Calculated properties

## ZnO, 2D slab
HSE06@PBE results
theoretical minimum direct band gap: 4.713 eV

## cubic diamond (C), -1% biaxial strain in the (001) plane
GFN1-xTB (tight binding) results
theoretical minimum direct band gap: 5.927 eV
experiment: unstrained C (diamond, Fd-3m): smallest direct gap = 7.02 eV (single crystal, 295 K, type IIb, optical)

## Mg4SiGe [R-3m], +1.6% biaxial strain in the (0001) plane
DFT-PBE results
remark: doubtful: the gap is so narrow that the bands may be crossed or inverted
theoretical minimum direct band gap: 0.704 eV

## PbSr3F8 [Pm-3m], on the lattice of Ca3PbF8
BLYP results
theoretical minimum direct band gap: 5.909 eV